Simulation summary

Within PBEsol on HSE06 geometries, a Cu dopant on a Si site in 3C-SiC (3C polytype, charge -2, spin 1/2, about C1 symmetry, nucleus: C with 3 Si at 1.81 to 1.84 Å and 1 Cu at 2.01 Å, 2.01 Å from the atom with the most spin) is found to have an isotropic HFCC for ¹³C of 21.0 MHz, a dipolar ¹³C hyperfine coupling constant T (A∥ = a_iso + 2T) of 13.6 MHz and a Voronoi atomic spin population ρ of 0.145 electrons.

Within r2SCAN on HSE06 geometries, Pd on a lattice site in cubic diamond (C) (charge -2, spin 1, about C3v symmetry, nucleus: C with 4 C at 1.52 to 1.55 Å, 3.93 Å from the atom with the most spin, mean of 6 alike) (remark: in a test radical the isotropic part was over 25% off the all-electron value) is found to have an isotropic HFCC for ¹³C of 22.8 MHz and a dipolar ¹³C hyperfine coupling constant T (A∥ = a_iso + 2T) of 1.58 MHz.